Calculations on CaInGe (C2/m, No. 12) with r2SCAN meta-GGA yield a volumetric mass density of 5.139 g/cc, a ⟨d_NN⟩ of 2.888 Å, a unit cell dimension a of 11.23 Å, a b-axis length of 4.331 Å, a unit-cell edge length c of 7.345 Å and a β (conventional cell) of 124.6 deg.

With r2SCAN meta-GGA, we obtain for NbMo₂SiC₄ (P3m1, No. 156) a volumetric mass density of 6.098 g/cc, a ⟨d_NN⟩ of 1.978 Å, a unit cell dimension a of 3.429 Å, a unit-cell edge length c of 9.652 Å and a mean distance between the niobium site and the 4 closest atoms of 2.086 Å.

Calculations on Hf2InN (P63/mmc) with GGA-PBEsol yield a lowest zone-center optical phonon frequency (negative if imaginary) of 50.40 cm^-1.

Calculations on Ba₄Nb₂O₉ (P6₃/m, No. 176) with SevenNet-l3i5+D3(BJ) (machine-learned potential) yield a formation energy of -2.87 eV per atom.

Calculations on CaZn3SeTe3 (R3m) (at 4 GPa) with r2SCAN meta-GGA yield a unit cell dimension a of 4.266 Å, a unit-cell edge length c of 42.73 Å, a volumetric mass density of 5.164 g/cc, a ⟨d_NN⟩ of 2.561 Å, a shortest center-to-vertex distance in the Te coordination polyhedron of 2.584 Å and a distance from tellurium to the furthest atom in its first coordination sphere of 2.613 Å.

Calculations on Ti3Au (P4/mmm) with HSE06 hybrid DFT yield a N(E) within ~0.2 eV of E_F of 0.571 states/eV per atom and an average band velocity magnitude at E_F of 2.937 10⁵ m/s.

With r2SCAN+rVV10, we obtain for Be2Zn2STe3 (Pm) a computed band-gap energy of 1.50 eV.

With r2SCAN meta-GGA, we obtain for Ca2SnTe3 (P-3m1) a volumetric mass density of 4.899 g/cc, a ⟨d_NN⟩ of 3.200 Å, a unit cell dimension a of 4.520 Å, a unit-cell edge length c of 11.14 Å and a mean distance between the tellurium site and the 6 closest atoms of 3.203 Å.